PET-OMAD-S+D3(BJ) (machine-learned potential) gives Y3InS3Se3 [R3m] a lowest optical phonon at the zone centre (negative if imaginary) of 23.19 cm⁻¹.
SevenNet-l3i5 (machine-learned potential) gives the scandium aluminum oxide Sc3AlO6 [R32] a lowest optical phonon at the zone centre (negative if imaginary) of 144.1 cm⁻¹.
GGA-PBE predicts that cubic ZrO2 [Fm-3m] has a lowest optical phonon at the zone centre (negative if imaginary) of 219.7 cm⁻¹.
GFN1-xTB (tight binding) gives the tin silicide SnSi5 [P2/m] a lowest optical phonon at the zone centre (negative if imaginary) of 42.36 cm⁻¹.
GGA-PBEsol gives a sheet of ZrPtS4 (-2% uniaxial strain in its plane, at right angles to a shortest lattice vector) a lowest optical phonon at the zone centre (negative if imaginary) of -126.7 cm⁻¹.
MACE-MPA-0 (machine-learned potential) gives TiGe2O6 [C222] a lowest optical phonon at the zone centre (negative if imaginary) of -74.90 cm⁻¹.
GGA-PBEsol gives GeSnO4 [Cmmm] (+1.5% uniaxial strain along [010]) a lowest optical phonon at the zone centre (negative if imaginary) of 118.7 cm⁻¹.
MACE-MPA-0 (machine-learned potential) gives Ge2Bi2Se2Te3 [Cm] a lowest optical phonon at the zone centre (negative if imaginary) of -98.52 cm⁻¹.
GGA-PBEsol gives the hafnium zirconium titanium oxide Hf2ZrTiO8 [P-42m] a lowest optical phonon at the zone centre (negative if imaginary) of 101.1 cm⁻¹.
PET-OMat-S (machine-learned potential) predicts that intermetallic FeCo2Pd [P4mm] has a lowest optical phonon at the zone centre (negative if imaginary) of 108.0 cm⁻¹.
r2SCAN meta-GGA predicts that MoSiAs [P4/nmm] has a lowest optical phonon at the zone centre (negative if imaginary) of 125.1 cm⁻¹.
PET-MAD-S 1.6 (machine-learned potential) gives TiSiC2 [P63mc] a lowest optical phonon at the zone centre (negative if imaginary) of 128.2 cm⁻¹.
GGA-PBE predicts that sulvanite Cu3VS4 [P-43m] has a lowest optical phonon at the zone centre (negative if imaginary) of 91.40 cm⁻¹, a mean electronic relative permittivity of 7.143, a long-wavelength refractive index (mean over directions) of 2.673 and a birefringence (extraordinary less ordinary index) of 0.000.
GFN1-xTB (tight binding) predicts that wurtzite BN ((0001)-plane biaxial strain: -1.5%) has a lowest optical phonon at the zone centre (negative if imaginary) of 459.1 cm⁻¹.
SevenNet-l3i5 (machine-learned potential) predicts that intermetallic Mg3PdAu8 [P-4m2] has a lowest optical phonon at the zone centre (negative if imaginary) of -48.19 cm⁻¹.
GGA-PBE predicts that the copper oxide CuO [P42/mmc] has a lowest optical phonon at the zone centre (negative if imaginary) of 172.6 cm⁻¹.
GFN1-xTB (tight binding) gives the indium gallium aluminum arsenide InGaAlAs3 [P3m1] a lowest optical phonon at the zone centre (negative if imaginary) of 13.74 cm⁻¹.
SevenNet-l3i5 (machine-learned potential) predicts that CaF2-type NiSi2 has a lowest optical phonon at the zone centre (negative if imaginary) of 262.8 cm⁻¹.
DFT-LDA gives the indium gallium aluminum oxide In2GaAlO4 [P-3m1] a lowest optical phonon at the zone centre (negative if imaginary) of 44.57 cm⁻¹.
Stillinger-Weber (force field) predicts that greenockite (CdS) (under +2.25% shear between [0001] and [1-100]) has a lowest optical phonon at the zone centre (negative if imaginary) of 96.27 cm⁻¹.
DFT-LDA gives Al6NAs5 [P3m1] a lowest optical phonon at the zone centre (negative if imaginary) of 35.24 cm⁻¹.
optB88-vdW gives the zirconium titanium sulfide ZrTiS4 [P-3m1] (under +3.6% shear between [0001] and [1-100]) a lowest optical phonon at the zone centre (negative if imaginary) of -68.87 cm⁻¹.
PET-OMat-S (machine-learned potential) predicts that intermetallic Au2InSn [P4/mmm] (remark: doubtful: it relaxed to a cell whose proportions differ from the given one's by over 8%) has a lowest optical phonon at the zone centre (negative if imaginary) of 10.86 cm⁻¹.
GGA-PBEsol predicts that the lanthanum yttrium scandium oxide La2YScO6 [P3m1] has a lowest optical phonon at the zone centre (negative if imaginary) of 70.01 cm⁻¹.
DFT-LDA predicts that an isolated sheet of Sb2Te3 (-0.5% equibiaxial in-plane strain) has a lowest optical phonon at the zone centre (negative if imaginary) of 49.11 cm⁻¹.
EAM (force field) predicts that intermetallic Fe2PtNi5 [P4/mmm] has a lowest optical phonon at the zone centre (negative if imaginary) of 113.0 cm⁻¹.
SevenNet-0 (machine-learned potential) predicts that the scandium gallium aluminum oxide Sc2GaAlO6 [P-6m2] has a lowest optical phonon at the zone centre (negative if imaginary) of 120.8 cm⁻¹.
EAM (force field) predicts that L10 TiAl has a lowest optical phonon at the zone centre (negative if imaginary) of 161.1 cm⁻¹.
PET-OMAD-S (machine-learned potential) predicts that GeSb2Se2Te2 [Imm2] has a lowest optical phonon at the zone centre (negative if imaginary) of -75.54 cm⁻¹.
GGA-PBE gives wurtzite InSb a lowest optical phonon at the zone centre (negative if imaginary) of 29.28 cm⁻¹.
PET-MAD-S 1.6 (machine-learned potential) predicts that Cd3SeTe2 [P3m1] (-3.6% strain along the [0001] axis, no transverse cell relaxation) has a lowest optical phonon at the zone centre (negative if imaginary) of 16.05 cm⁻¹.
GGA-PBEsol gives the ruthenium oxide RuO2 [P42/mnm] (-0.5% uniaxial strain parallel to [001]) a lowest optical phonon at the zone centre (negative if imaginary) of 177.5 cm⁻¹.